First-principles data

GeSb2Te4 (space group R-3m), +1% [1-100] uniaxial strain by LDA (remark: doubtful) -> density of electronic states g(E) within roughly 0.2 eV on either side of the Fermi level 0.333 states/eV per atom